DFT results

the aqueous cleavage of the Sn-O bond of Sn(OH)3-OGa(OH)2(H2O) (a cluster model of an oxide of In, Ga, Zn or Sn, such as IGZO or ITO) by H3PO4, 3 further explicit waters, etchant at 1 mol/L, a path on which the metal first binds the new group | LC-ωPBE-D3(BJ)/SMD//B3LYP-D4 (remark: this method missed its lab check; includes the metal's uptake of water; the metal may hold too few waters; forms with a further bridge, which can be much lower, were left out) | free-energy change from the separated reactants to the third intermediate at 25 °C (scissile bond intact, incoming non-water group coordinated to the metal) -85.9 kJ/mol | Gibbs energy ΔG of the post-reactive complex relative to the reactants at infinite separation (25 °C) -43.5 kJ/mol
Si–N bond-breaking reaction of Si(NHSiH3)2(OH)-NHSiH3 (a cluster representing silicon nitride) with HF and H3PO4 in water, 3 further explicit waters, etchant at 1 mol/L, its parts already together, associative path | PBE0-D3(BJ)/SMD//B3LYP-D4 (remark: this method missed its lab check) | ΔG(separated reactants → adduct IM3) at 25 °C -27.6 kJ/mol | free energy ΔG of the fourth reaction intermediate referenced to infinitely separated reactants (adduct, 25 °C) -12.4 kJ/mol | Gibbs free energy change at 25 °C on going from the separated reactants to transition state 4 (breaking of the Si-O bond) 34.2 kJ/mol | ΔG(INT5, adduct) at 25 °C relative to separated reactants -7.0 kJ/mol | G(Int6, adduct) − G(separated reactants) at 25 °C -5.9 kJ/mol | Gibbs free energy at 25 °C of the fifth transition structure (breaking Si–N bond) referenced to the infinitely separated reactants 6.4 kJ/mol
the aqueous cleavage of the Ga-O bond of Ga(OH)2(H2O)-OSi(OH)3 (a cluster model of a silicate of Ga) by HF2⁻, 3 further explicit waters, etchant at 1 mol/L, a path on which the metal first binds the new group | ωB97M-V/SMD//B3LYP-D4 (remark: this method missed its lab check; includes the metal's uptake of water; the metal may hold too few waters; forms with a further bridge, which can be much lower, were left out) | free-energy change from the separated reactants to the third intermediate at 25 °C (scissile bond intact, incoming non-water group coordinated to the metal) -31.6 kJ/mol | Gibbs free energy change at 25 °C on going from the separated reactants to transition state 4 (breaking of the Ga-O bond) -26.9 kJ/mol | Gibbs energy ΔG of the post-reactive complex relative to the reactants at infinite separation (25 °C) -31.9 kJ/mol
H3PO4-mediated Si–N bond breaking with H3O⁺ participation in the Si(NH2)3-NHSiH3 cluster model of SiN_x in aqueous media, 3 further explicit waters, etchant at 1 mol/L, its parts already together, associative path | r2SCAN-D4/SMD//B3LYP-D4 (remark: this method missed its lab check) | ΔG(separated reactants → adduct IM3) at 25 °C -132.2 kJ/mol | Gibbs free energy of the fourth transition state (2 H transfers) relative to the separated reactants at 25 °C -135.7 kJ/mol | free energy ΔG of the fourth reaction intermediate referenced to infinitely separated reactants (adduct, 25 °C) -144.0 kJ/mol | Gibbs energy change from the isolated reactants to the fifth transition state (H transfer) at 25 °C -143.6 kJ/mol | ΔG(INT5, adduct) at 25 °C relative to separated reactants -157.2 kJ/mol | Gibbs energy ΔG of transition state 6 (silicon–nitrogen bond cleavage) at 25 °C referenced to the reactants at infinite separation -117.0 kJ/mol
the aqueous cleavage of the Si-N bond of Si(NH2)2F-NHSiH3 (a cluster model of silicon nitride) by HF2⁻, 3 further explicit waters, etchant at 1 mol/L, associative path | r2SCAN-D4/SMD//B3LYP-D4 (remark: this method missed its lab check) | ΔG(separated reactants → adduct IM3) at 25 °C -9.6 kJ/mol | free energy of the H-transfer transition state TS4 relative to the isolated reactants at 25 °C 1.1 kJ/mol | free energy ΔG of the fourth reaction intermediate referenced to infinitely separated reactants (adduct, 25 °C) 6.6 kJ/mol | Gibbs free energy at 25 °C of the fifth transition structure (breaking Si–N bond) referenced to the infinitely separated reactants 10.4 kJ/mol | Gibbs energy ΔG of the post-reactive complex relative to the reactants at infinite separation (25 °C) -55.7 kJ/mol
reaction in water in which HO2⁻ retains its O–O bond while cleaving the Si–O bond of a Si(OH)F2-OSiH3 cluster used to model SiO2, 3 further explicit waters, etchant at 1 mol/L, associative path | DLPNO-CCSD(T)/CBS//B3LYP-D4 plus ωB97M-V/SMD solvation (remark: this method missed its lab check) | ΔG(separated reactants → adduct IM3) at 25 °C 25.3 kJ/mol | Gibbs free energy change at 25 °C on going from the separated reactants to transition state 4 (breaking of the Si-O bond) 24.3 kJ/mol | Gibbs energy ΔG of the post-reactive complex relative to the reactants at infinite separation (25 °C) -22.6 kJ/mol
NH3 attack on a Si(OSiH3)2F-OSiH3 cluster representing SiO2 with Si–O bond rupture in aqueous medium, 3 further explicit waters, etchant at 1 mol/L, associative path | ωB97M-V/C-PCM//B3LYP-D4 (remark: this method missed its lab check) | ΔG(separated reactants → adduct IM3) at 25 °C 68.3 kJ/mol | free energy ΔG of the fourth reaction intermediate referenced to infinitely separated reactants (adduct, 25 °C) 68.3 kJ/mol | Gibbs energy ΔG of the post-reactive complex relative to the reactants at infinite separation (25 °C) 40.2 kJ/mol
HF-induced splitting of the Si–N bond in a water-solvated silicon nitride cluster (Si(NH2)2F-NHSiH3), 4 further explicit waters, etchant at 1 mol/L, associative path | r2SCAN-D4/SMD//B3LYP-D4 (remark: this method missed its lab check) | ΔG(separated reactants → adduct IM3) at 25 °C -82.7 kJ/mol | free energy ΔG of the fourth reaction intermediate referenced to infinitely separated reactants (adduct, 25 °C) -51.8 kJ/mol | ΔG(INT5, adduct) at 25 °C relative to separated reactants -54.6 kJ/mol | Gibbs energy ΔG of transition state 6 (silicon–nitrogen bond cleavage) at 25 °C referenced to the reactants at infinite separation -45.0 kJ/mol | Gibbs energy ΔG of the post-reactive complex relative to the reactants at infinite separation (25 °C) -81.2 kJ/mol
Zr–O bond-breaking reaction between HF2⁻ and Zr(OH)3-OSi(OH)3 (zirconium silicate in the cluster approximation) under aqueous conditions, 3 further explicit waters, etchant at 1 mol/L, a path on which the metal first binds the new group | r2SCAN-D4/SMD//B3LYP-D4 (remark: this method missed its lab check; includes the metal's uptake of water; the metal may hold too few waters; forms with a further bridge, which can be much lower, were left out) | free-energy change from the separated reactants to the third intermediate at 25 °C (scissile bond intact, incoming non-water group coordinated to the metal) -84.2 kJ/mol | Gibbs free energy change at 25 °C on going from the separated reactants to transition state 4 (breaking of the Zr-O bond) -64.7 kJ/mol | Gibbs energy ΔG of the post-reactive complex relative to the reactants at infinite separation (25 °C) -89.0 kJ/mol
the aqueous cleavage of the Si-C bond of Si(OH)F2-CH2SiH3 (a cluster model of SiC or SiCO) by HF2⁻, 3 further explicit waters, etchant at 1 mol/L, associative path | ωB97M-V/C-PCM//B3LYP-D4 (remark: this method missed its lab check) | ΔG(separated reactants → adduct IM3) at 25 °C 8.8 kJ/mol | Gibbs energy of the fourth transition state relative to the separated reactants (Si-C breaks and H transfer, 25 °C) 113.1 kJ/mol | Gibbs energy ΔG of the post-reactive complex relative to the reactants at infinite separation (25 °C) -101.1 kJ/mol
cleavage of the Si-N bond in Si(NHSiH3)F2-NHSiH3 (a Si3N4 model cluster) by aqueous F⁻, 3 further explicit waters, etchant at 1 mol/L, associative path | LC-ωPBE-D3(BJ)/SMD//B3LYP-D4 (remark: this method missed its lab check) | ΔG(separated reactants → adduct IM3) at 25 °C 10.8 kJ/mol | Gibbs free energy change at 25 °C on going from the separated reactants to transition state 4 (breaking of the Si-N bond) 20.5 kJ/mol | Gibbs energy ΔG of the post-reactive complex relative to the reactants at infinite separation (25 °C) -22.8 kJ/mol
aqueous-phase scission of the yttrium–oxygen bond in YCl2(H2O)-OY(OH)2(H2O) (a molecular model for Y2O3) by the HF2⁻ ion, 3 further explicit waters, etchant at 1 mol/L, a path on which the metal first binds the new group | r2SCAN-D4/SMD//B3LYP-D4 (remark: this method missed its lab check; includes the metal's uptake of water; the metal may hold too few waters; forms with a further bridge, which can be much lower, were left out) | free-energy change from the separated reactants to the third intermediate at 25 °C (scissile bond intact, incoming non-water group coordinated to the metal) -133.6 kJ/mol | Gibbs free energy change at 25 °C on going from the separated reactants to transition state 4 (breaking of the Y-O bond) -119.2 kJ/mol | Gibbs energy ΔG of the post-reactive complex relative to the reactants at infinite separation (25 °C) -124.7 kJ/mol
the aqueous cleavage of the Si-O bond of SiF3-OB(OH)3⁻ (a cluster model of borosilicate glass) by water (helped by H3PO4), 3 further explicit waters, etchant at 1 mol/L, associative path | LC-ωPBE-D3(BJ)/SMD//B3LYP-D4 (remark: this method missed its lab check) | ΔG(separated reactants → adduct IM3) at 25 °C -1.1 kJ/mol | Gibbs free energy of TS4 (Si–O bond formation) relative to the separated reactants at 25 °C 24.8 kJ/mol | free energy ΔG of the fourth reaction intermediate referenced to infinitely separated reactants (adduct, 25 °C) -3.4 kJ/mol | Gibbs free energy at 25 °C of the fifth transition structure (breaking Si–O bond) referenced to the infinitely separated reactants 21.1 kJ/mol | Gibbs energy ΔG of the post-reactive complex relative to the reactants at infinite separation (25 °C) -9.3 kJ/mol
cleavage of the Si-N bond in Si(NH2)2F-NHSiH3 (a Si3N4 model cluster) by aqueous F⁻, 3 further explicit waters, etchant at 1 mol/L, associative path | r2SCAN-D4/SMD//B3LYP-D4 (remark: this method missed its lab check) | ΔG(separated reactants → adduct IM3) at 25 °C 21.3 kJ/mol | free energy of the H-transfer transition state TS4 relative to the isolated reactants at 25 °C 33.5 kJ/mol | free energy ΔG of the fourth reaction intermediate referenced to infinitely separated reactants (adduct, 25 °C) 38.8 kJ/mol | Gibbs free energy at 25 °C of the fifth transition structure (breaking Si–N bond) referenced to the infinitely separated reactants 53.4 kJ/mol | Gibbs energy ΔG of the post-reactive complex relative to the reactants at infinite separation (25 °C) -16.6 kJ/mol
aqueous Si-N scission with the HF/H3O⁺ pair as the etchant (Si(NH2)3-N(CH3)SiH3 cluster for SiCN), 3 further explicit waters, etchant at 1 mol/L, its parts already together, associative path | ωB97M-V/SMD//B3LYP-D4 (remark: this method missed its lab check) | ΔG(separated reactants → adduct IM3) at 25 °C -155.7 kJ/mol | free energy ΔG of the fourth reaction intermediate referenced to infinitely separated reactants (adduct, 25 °C) -121.7 kJ/mol | Gibbs energy change from the isolated reactants to the fifth transition state (H transfer) at 25 °C -118.5 kJ/mol | ΔG(INT5, adduct) at 25 °C relative to separated reactants -132.1 kJ/mol | Gibbs energy ΔG of transition state 6 (silicon–nitrogen bond cleavage) at 25 °C referenced to the reactants at infinite separation -113.8 kJ/mol | Gibbs energy ΔG of the post-reactive complex relative to the reactants at infinite separation (25 °C) -207.2 kJ/mol
aqueous Si-N bond-breaking etch reaction between two HF molecules and the Si(NH2)3-N(SiH3)2 cluster model of SiN_x, 3 further explicit waters, etchant at 1 mol/L, its parts already together, associative path | r2SCAN-D4/SMD//B3LYP-D4 (remark: this method missed its lab check) | ΔG(separated reactants → adduct IM3) at 25 °C -106.1 kJ/mol | Gibbs free energy of the fourth transition state (2 H transfers) relative to the separated reactants at 25 °C -35.4 kJ/mol | free energy ΔG of the fourth reaction intermediate referenced to infinitely separated reactants (adduct, 25 °C) -40.6 kJ/mol | Gibbs free energy at 25 °C of the fifth transition structure (breaking Si–N bond) referenced to the infinitely separated reactants -35.0 kJ/mol | Gibbs energy ΔG of the post-reactive complex relative to the reactants at infinite separation (25 °C) -118.2 kJ/mol